Crystal & Case & Functional & Remark & Result \\
\hline
clean monoclinic HfO2(-111) surface & band of the antisymmetric deformation of CH3 bonded to N (the lower in wavenumber of 2 such; 2 modes per cell) at the reacting site after the step SiMe3(NMe2) → SiMe3* + NMe2*, lateral cell size 1.3 nm² & PBEsol & such values missed their lab check in r2SCAN+rVV10; the product may have lower forms & intensity-weighted mean harmonic frequency 1401 cm-1 \\
amorphous In-Ga-Zn-O (In:Ga:Zn = 2:1:1) & O atom (bonded to 2 In and 1 Ga at 1.87 to 2.25 Å), pristine, quenched model 4 & r²SCAN with semicore states & such values missed their lab check; a learned potential made the glass & oxygen-17 quadrupolar coupling C_Q 4.60 MHz \\